Simulation summary

Calculations on TiO(SO4) (space group P4/n) with r2SCAN+U+rVV10 yield a ρ$_{calc}$ of 3.44 g/cm^3 and a formation energy ΔE$_{cp}$ relative to the most competing phases of 32 meV atom⁻¹. Measurements on TiO(SO4) (phase not stated) find a density of 2.96 g/cm³.
With r2SCAN+rVV10, we obtain for Be1 Cs1 Ge1 Li1 P4 (space group I$\bar{4}$) a ρ$_{calc}$ of 3.16 g/cm^3, a formation energy ΔE$_{cp}$ relative to the most competing phases of 72 meV atom⁻¹ and a cohesive energy per atom of 3.50 eV atom⁻¹.
With r²SCAN, we obtain for stannite Cu$_2$ZnSiS$_4$ (space group I$\bar{4}$2m) a ρ$_{calc}$ of 4.05 g/cm^3, a formation energy ΔE$_{cp}$ relative to the most competing phases of -12 meV atom⁻¹ and a cohesive energy per atom of 3.89 eV atom⁻¹. When Cu2ZnSiS4 (α, orthorhombic) is measured, the density is 3.964 g/cm³ (X-ray density).
With r²SCAN, we obtain for silver gold scandium oxide (Ag$_2$Au$_3$Sc$_5$O$_{10}$) (space group C2/m) a ρ$_{calc}$ of 7.17 g/cm^3, a formation energy ΔE$_{cp}$ relative to the most competing phases of 8 meV atom⁻¹ and a cohesive energy per atom of 5.70 eV atom⁻¹.
With r²SCAN, we obtain for the Y-Mg-Pd compound YMgPd$_2$ (space group Fm$\bar{3}$m) a ρ$_{calc}$ of 7.14 g/cm^3, a formation energy ΔE$_{cp}$ relative to the most competing phases of 28 meV atom⁻¹, a cohesive energy per atom of 4.30 eV atom⁻¹ and a N(E$_F$) of 0.48 per eV per atom.
With r²SCAN, we obtain for the Ti-Pt-Cd compound TiPt$_2$Cd (space group Pmmn) a ρ$_{calc}$ of 14.23 g/cm^3, a formation energy ΔE$_{cp}$ relative to the most competing phases of 61 meV atom⁻¹, a cohesive energy per atom of 5.00 eV atom⁻¹ and a N(E$_F$) of 0.42 per eV per atom.
With r2SCAN+rVV10, we obtain for Ba2La3Pd9P7 (space group P-6) a ρ$_{calc}$ of 7.74 g/cm^3, a formation energy ΔE$_{cp}$ relative to the most competing phases of 123 meV atom⁻¹, a cohesive energy per atom of 4.90 eV atom⁻¹ and a N(E$_F$) of 0.43 per eV per atom.
Calculations on YOCl (space group Pmmn) with r²SCAN yield a ρ$_{calc}$ of 3.44 g/cm^3, a formation energy ΔE$_{cp}$ relative to the most competing phases of 70 meV atom⁻¹ and a cohesive energy per atom of 6.12 eV atom⁻¹.